Simulation summary

Zn2SnO4 (P4122) with 6.25% Sb substitution for Zn (1.5×10²¹ cm⁻³), dopants: neutral and periodic, site neighbors: 4 O, lattice: undoped r2SCAN, site symmetry: 2, SOC: off
functional: HSE06 on r²SCAN geometries
remark: this method missed its lab check
optical effective mass for E ∥ c (pure host, rigid bands, equal electron count): 0.449 m_e
basal-plane (⊥ c) electron conductivity mass of the pristine host under equivalent rigid-band n-type doping: 0.457 m_e

P63mc phase of ZnO incorporating 2.6×10²¹ V atoms per cm³ in place of 6.25% of its Zn atoms, neutral dopants arranged periodically, fixed undoped r2SCAN cell, without spin-orbit interaction
functional: HSE06 on r²SCAN geometries
remark: this method missed its lab check
optical effective mass for E ∥ c (pure host, rigid bands, equal electron count): 0.538 m_e
basal-plane (⊥ c) electron conductivity mass of the pristine host under equivalent rigid-band n-type doping: 0.557 m_e

Ce_Ga-substituted α-Ga2O3 (R-3c) at an Ce fraction of 1.56% on the Ga site, 6.5×10²⁰ cm⁻³, neutral dopants arranged periodically, fixed undoped r2SCAN cell, without spin-orbit interaction
functional: LAK on r²SCAN geometries
remark: the same calculation in HSE06 missed its lab check; dopant states pin the Fermi level, so the carrier count is an estimate
optical effective mass for E ∥ c (pure host, rigid bands, equal electron count): 0.295 m_e
basal-plane (⊥ c) electron conductivity mass of the pristine host under equivalent rigid-band n-type doping: 0.284 m_e